trigonal Ga3P2As (space group P3m1, #156), at 2 GPa / PBEsol / calculated minimum direct band gap: 1.344 eV
monoclinic KH2PO3Te (space group Cm, #8), -1.2% uniaxial strain along [010] / PBEsol / average electron effective mass: 0.60 m₀
rhombohedral PbSnSSe (space group R3m, #160), -1% biaxial strain in the (0001) plane / PET-MAD-S 1.6 (machine-learned potential) / energy relative to the unstrained structure: 1.162 meV per atom / average of the two in-plane principal stresses (tension taken as positive): -0.679 GPa
η-AuSn4 (space group Ccce) / r²SCAN / calculated E_gap: 0.0 eV
monoclinic RuCoSi2 (space group P21, #4), -2% biaxial strain in the (001) plane / MACE-MPA-0 (machine-learned potential) / energy relative to the unstrained structure: 11.24 meV per atom / average of the two in-plane principal stresses (tension taken as positive): -7.699 GPa
monoclinic ZrNbO4 (space group C2/m, #12) / MACE-MPA-0 (machine-learned potential) (remark: without LO-TO splitting) / ω_max(Γ): 598 1/cm
tetragonal C5SiN8 (space group I-4, #82) / PET-OMat-S (machine-learned potential) / shear modulus (VRH average): 117.0 GPa / aggregate Young's modulus Y (VRH): 286.9 GPa / elastic stiffness c11: 219.6 GPa / elastic stiffness c12: 113.6 GPa / elastic stiffness c13: 122.6 GPa / elastic stiffness c33: 522.3 GPa
LiH (space group Fm-3m) / PET-MAD-S 1.6 (machine-learned potential) / ΔEf: -0.4 eV atom⁻¹; vs measured: formation enthalpy -21.34 kcal/mol (NaCl type)
rhombohedral Al4NPAs2 (space group R3m, #160), on the lattice of Ga4NPAs2 / PBE / average distance from each atom to its closest neighbor: 2.257 Å / average distance from the Al site to its first coordination shell: 2.338 Å
rhombohedral RuPt2NiSi2 (space group R-3m, #166) / LDA / electronic DOS in a window of about ±0.2 eV centered on the Fermi energy: 0.911 states/eV per atom
monoclinic Cd3Zn3STe5 (space group Cm, #8), -1% biaxial strain in the (001) plane / Stillinger-Weber (force field) / energy relative to the unstrained structure: 1.707 meV per atom / average of the two in-plane principal stresses (tension taken as positive): -0.938 GPa
cubic strontium hafnate (SrHfO3) (space group Pm-3m, #221), at 20 GPa / LDA / lowest zone-center optical phonon frequency (negative if imaginary): -74.02 1/cm / average ε∞: 4.408 / polarization-averaged long-wavelength refractive index: 2.099 / linear birefringence (e-ray index minus o-ray index): 0.000